{"compound": "YRu2Cd3", "space_group": "P6/mmm", "method": "DFT-PBEsol", "minimum optical phonon frequency ω_min at the Γ point (imaginary modes negative) [cm-1]": -27.52}